r²SCAN gives KLiFe2O4 (#182) a largest atomic moment of 3.48 μB, a magnetisation of 0.00 T and a lead of parallel spins over the best other order of -464 meV per magnetic atom.
a study of an altermagnet's splitting in HSE06 (with r2SCAN+rVV10's k-mesh correction) predicts that ferric niobate (#109) (remark: from a coarse k-mesh) has a mean altermagnetic splitting in HSE06 of 0.126 eV.
r²SCAN predicts that Cs2Sr3I8 (#166) has a formation energy of -1.8 eV/atom.
PBE predicts that Be2BO2N (#160) has a density of 3.13 g/cm³ and a cohesive energy of 6.35 eV/atom.
r2SCAN+rVV10 gives BaCa2Br6 (#162) a density of 3.57 g/cm³, an energy above competing phases of 38 meV/atom and a cohesive energy of 4.06 eV/atom.
r²SCAN predicts that Cs2Pb2O5 (#12) has a density of 6.40 g/cm³, an energy above competing phases of 104 meV/atom and a cohesive energy of 3.50 eV/atom.
r²SCAN gives ZrCoInGa4 (P4/mmm) a shear modulus of 54 GPa and a Young's modulus of 139 GPa.
r2SCAN+D4 gives PbFCl-type bismuthyl bromide a net magnetic moment of 0.0 μB/atom.
r2SCAN+rVV10 predicts that CsSr2InCl6 (R3) has a formation energy of -2.4 eV/atom.
PBE predicts that CeTiSi (#129) has a density of 5.73 g/cm³, an energy above competing phases of 58 meV/atom, a cohesive energy of 5.29 eV/atom and a states at Fermi level of 1.66 per eV per atom.
r2SCAN+rVV10 predicts that Cs2KScCl6 (#146) has a volume of 34 Å³/atom.
r2SCAN+rVV10 gives rubidium fluoroborate (#82) a theoretical least direct gap of 9.26 eV.